Simulation summary

o-HfO<sub>2</sub> in Pca2<sub>1</sub>, orthorhombic, silicon–vacancy defect pair (Si<sub>Hf</sub>–V<sub>O</sub>), charge -1, spin 1/2, on the O site with 3 Hf at a mean 2.10 Å, about C1 symmetry, nucleus: O with 3 Hf at 2.05 to 2.11 Å, 3.01 Å from the atom with the most spin; r²SCAN on HSE06 geometries (remark: the electron may be partly the host's own); nuclear quadrupole coupling constant of ¹⁷O 1.58 MHz; net unpaired spin inside the atomic Voronoi polyhedron 0.022 electrons
MgO in Fm-3m, cubic, scandium–vacancy defect pair (Sc<sub>Mg</sub>–V<sub>Mg</sub>), charge +2, spin 3/2, about C2v symmetry, nucleus: O with 6 Mg at 2.08 to 2.14 Å, 2.93 Å from the atom with the most spin, mean of 4 alike; r²SCAN on HSE06 geometries; nuclear quadrupole coupling constant of ¹⁷O -0.82 MHz; net unpaired spin inside the atomic Voronoi polyhedron 0.042 electrons